With DFT-HSE06, we obtain for Hᵢ-V(O) in HfZrO₄ (Pc, no. 7) (O site, 2 Hf + 1 Zr neighbours at a mean 2.11 Å, net moment 1 μB at charge +2 and 0 μB at charge +1, metastable form at charge +2) (remark: one charge is never the lowest (negative U); the pair isn't bound at some charges; such values missed their lab check) a relaxation energy (charge +2, from the geometry of charge +1) of 0.77 eV.